r2SCAN gives N at the Σ7(321)[-111] symmetric tilt GB in fcc Rh (solute coverage of 1.23 nm⁻²) (remark: this method missed its lab check) a segregation energy at the most stable site, relative to the most stable site in bulk Rh (negative = bound) of -0.95 eV.